DFT results

Formula; Case; Theory; ΔE_sub [eV]
pseudobrookite-type aluminium titanate; Ru substitutional on Al (Ru_Al), 1-in-12 replacement; HSE06; 6.32